Computed values

With r²SCAN-L, we obtain for Nb3Cr2Mo4 (P-3m1) (remark: doubtful) a density of electronic states g(E) within roughly 0.2 eV on either side of the Fermi level of 0.658 states/eV per atom.

Calculations on S (P21/c) (under uniaxial strain of -3.6% in the [001] direction) with M05-2X yield a calculated minimum direct band gap of 6.107 eV.

Calculations on ZrO2 (P42/nmc) with LDA yield a calculated minimum direct band gap of 4.088 eV. Measurements on ZrO2 (tetragonal, P42/nmc) find a smallest direct gap of 5.87 eV (film, nanostructure, 5 nm layers in Al2O3 nanolaminate, Al2O3 absorption subtracted, optical transmission and reflection).

With TPSSh, we obtain for CuCNO (P63mc) a calculated bandgap energy of 2.5 eV.

Calculations on AgIrS2 (P-3m1) (at the lattice parameters of NaIrS2) with PBEsol yield an elastic modulus C11 of 157.3 GPa, an elastic modulus C12 of 67.03 GPa, an elastic modulus C13 of 67.43 GPa, an elastic modulus C33 of 78.04 GPa and an elastic modulus C44 of -10.66 GPa.

With PBEsol, we obtain for Ti2NbTe4 (C2/m) a cell parameter a of 14.27 Å, a b-axis lattice constant of 3.659 Å, a length of lattice vector c of 6.968 Å, a calculated density of 7.217 g/cm³, an average distance from each atom to its closest neighbor of 2.738 Å and an angle β between the conventional lattice vectors a and c of 117.9 degrees.

With HSE06, we obtain for NaScAs2O7 (C2) (+2% biaxial strain in (001), no Poisson relaxation) a calculated bandgap energy of 5.6 eV.

Calculations on PbCdSn2Te4 (P2/m) with PET-OMAD-S (machine-learned potential) (remark: without LO-TO splitting) yield a highest phonon wavenumber at q = 0 (without LO–TO splitting) of 119 cm-1.

With LAK, we obtain for TiTa4Cr5 (P4/mmm) a density of electronic states g(E) within roughly 0.2 eV on either side of the Fermi level of 1.281 states/eV per atom.

With SCAN+rVV10, we obtain for C4H6S (C2/c) a calculated minimum direct band gap of 2.151 eV.

Calculations on HfFeBC (P4/nmm) (+3% biaxial strain in the (001) plane) with OFR2 (remark: not the ground state) yield a density of electronic states g(E) within roughly 0.2 eV on either side of the Fermi level of 0.310 states/eV per atom, a spin polarisation in the vicinity of the Fermi level of -46.64 % and a max. atomic spin moment m_s of 1.444 μ_B.

With PBEsol, we obtain for Li2Ba2AsBi (P-6m2) a CBM effective mass of 0.34 m_e.

With PBEsol, we obtain for Cd4GeSiO8 (P2/m) (+0.8% isotropic strain within the (010) plane) a cell volume per atom of 11 Å3/atom.

Calculations on Ti2V3Rh (R-3m) (at the lattice parameters of Hf2V3Rh) with PBEsol+DMFT yield a largest long-lived d-shell local moment in the paramagnetic state of 0.226 μ_B, a max. d-shell μ_inst of 1.962 μ_B and a m*/m_band of 1.292.

Calculations on GaBP2 (P-4m2) with r²SCAN yield a cell volume per atom of 16 Å3/atom.

Calculations on Ir2AgCuAl2 (P4mm) with mBEEF yield a density of electronic states g(E) within roughly 0.4 eV on either side of the Fermi level of 0.520 states/eV per atom.

With HSE06+D3, we obtain for face-centered cubic Ar a calculated density of 1.531 g/cm³. Measurements on it find a density of 1.8 g/cm³ (solid, solid argon).

With SevenNet-l3i5 (machine-learned potential), we obtain for HfZr2PdNi3Sb4 (Pm) a wavenumber of the lowest-lying optical phonon at the Brillouin zone centre (negative if imaginary) of 38.45 cm-1.

Calculations on a freestanding sheet of NbReSe4 with rev-vdW-DF2 yield an ionisation energy of 5.4 eV.

Calculations on Ba3As2P (P-62m) with AM05 yield a ΔE_f of -1.1 eV/atom.

With HSE06, we obtain for Mg3Hg5S8 (R3m) (at 3 GPa) a cell volume per atom of 24 Å3/atom.

With r²SCAN, we obtain for P3Cl14Br (I4/m) (remark: doubtful) a harmonic average of the effective mass of holes over crystal directions of 8.648 m_e.

With r²SCAN, we obtain for RhNiAgIn3 (Amm2) (+2% isotropic strain within the (001) plane) a distance from Ni to its farthest first-shell neighbor of 2.868 Å and an ε_⊥ (normal to the (001) plane) of -1.931 %.

With DD-r²SCANH+SOC, we obtain for Mg2Zn3S2Se3 (Imm2) (+2% biaxial strain in (010), no Poisson relaxation) a calculated minimum direct band gap of 3.335 eV.

With PBEsol, we obtain for V3Mo2Cr4 (P-3m1) (pressure: 15 GPa) a cell volume per atom of 12 Å3/atom.

Calculations on Cu2MgSiSSe3 (Cm) (on the lattice of Cu2MnSiSSe3) with r²SCAN yield a median of the energy distribution of optical transitions of 5.648 eV.

Calculations on Ga4S2Se3Te (Pm) with rev-vdW-DF2 yield a cell volume per atom of 23 Å3/atom.

Calculations on Ru6Al5Si (Cmmm) with SevenNet-l3i5 (machine-learned potential) yield a ΔE_f of -0.7 eV/atom.

With LDA, we obtain for beta-cristobalite-type GeO2 (I-42d) a bulk modulus B of 26 GPa. When GeO2 (amorphous) is measured, the bulk modulus is 23 GPa.

With PET-OMat-S (machine-learned potential), we obtain for LiCu3ZrTe4 (P-43m) a cell volume per atom of 26 Å3/atom.

Calculations on V7Mo2 (C2/m) (at 2 GPa) with optB88-vdW yield a cell volume per atom of 14 Å3/atom.

Calculations on NbMnIn (P63/mmc) with LDA yield a bulk modulus B of 155 GPa.